DFT results

| formula | system | functional | remark | result |
|---|---|---|---|---|
| atomic Cl adsorbed on hydroxylated anatase TiO2(001), with 4.7 terminal OH per nm² | surface concentration 0.78E14 cm-2 | r2SCAN+rVV10 | the real surface's reconstruction is left out | net Bader charge on the adsorbate -0.21 e; vacuum level shift on adsorption 0.43 eV; magnitude of the adsorbate's Hirshfeld spin moment 0.68 μB |
| CH3C(CH2)NH adsorbed on Si-terminated NiSi2(111) | - | rev-vdW-DF2 | - | net Bader charge on the adsorbate -0.72 e; work function change on adsorption (one adsorbate per 1.15 nm²) -0.95 eV; highest harmonic wavenumber of the adsorbate 3367 cm-1 |
| BuPO3H2 adsorbed on amorphous SiO2 with 4.1 F per nm² | coverage 0.69 per nm², intact | r2SCAN+rVV10 | one small patch, and a learned potential made the glass; the surface is metastable, as it has a lower form | net Bader charge on the adsorbate 0.02 e; vacuum level shift on adsorption -0.77 eV |
| CCC(C)CCHC(C)O on Ru(101̄1) | - | rev-vdW-DF2 | - | net Bader charge on the adsorbate -2.09 e; work function change on adsorption (one adsorbate per 0.93 nm²) 0.51 eV; highest harmonic wavenumber of the adsorbate 3042 cm-1 |
| CH₃OH on F/Mo(110) at an F precoverage of 10.7 atoms/nm² | lateral cell area: 1.12 nm² | rev-vdW-DF2 | the layer rearranges into a lower form than its reference | net Bader charge on the adsorbate 0.11 e; work function change on adsorption -1.06 eV; highest harmonic wavenumber of the adsorbate 3194 cm-1 |
| CH* on Si-terminated TiSi₂(021) (C49 phase, cell with a < c < b) | - | rev-vdW-DF2 | - | net Bader charge on the adsorbate -1.81 e; work function change on adsorption (one adsorbate per 1.36 nm²) -0.17 eV; highest harmonic wavenumber of the adsorbate 2949 cm-1 |
| SiCl₂SiCl₃/CoSi₂(111) (Si-terminated) | - | rev-vdW-DF2 | - | net Bader charge on the adsorbate -0.22 e; work function change on adsorption (one adsorbate per 1.12 nm²) 0.52 eV; highest harmonic wavenumber of the adsorbate 559 cm-1 |
| HNEtMe adsorbed on bare Si(100), with buckled dimers (p(2×2)) | coverage 0.85 per nm², intact | r2SCAN+rVV10 | - | net Bader charge on the adsorbate -0.04 e; vacuum level shift on adsorption -1.09 eV |
| Zr(NMe2)4 adsorbed on bare Rh(111) | not dissociated, surface concentration 1.01E14 cm-2 | r2SCAN+rVV10 | - | net Bader charge on the adsorbate 0.23 e; work function change on adsorption -1.87 eV |
| AlCl₂ on Al-terminated θ-CuAl₂(001) | - | rev-vdW-DF2 | - | net Bader charge on the adsorbate -0.15 e; work function change on adsorption (one adsorbate per 1.46 nm²) 0.62 eV; highest harmonic wavenumber of the adsorbate 499 cm-1 |
| SiH2(NHtBu)2 adsorbed on bare monoclinic HfO2(-111) | coverage 0.76 per nm², intact | r2SCAN+rVV10 | at best metastable, as a reacted form is lower in r2SCAN+rVV10 | net Bader charge on the adsorbate 0.22 e; vacuum level shift on adsorption -0.75 eV |
| SiBrCH₃/NbSi₂(101̄2) (Si-terminated) | - | rev-vdW-DF2 | - | net Bader charge on the adsorbate -0.13 e; work function change on adsorption (one adsorbate per 1.53 nm²) -0.33 eV; highest harmonic wavenumber of the adsorbate 3030 cm-1 |